Computed values

BN in F-43m, B on N's site, charge 0, spin 1, about Cs symmetry, nucleus: B with 4 N at 1.56 to 1.57 Å, 3.97 Å from the atom with the most spin, mean of 4 alike by DD-PBE0 on HSE06 geometries (remark: the ground state is unsure) => isotropic ¹¹B hyperfine coupling a 4.71 MHz, axial ¹¹B hyperfine coupling b (A∥ = a + 2b) 1.09 MHz, quadrupole coupling eQVzz/h of ¹¹B 0.14 MHz, net spin on the atom (in its Voronoi cell) 0.014 electrons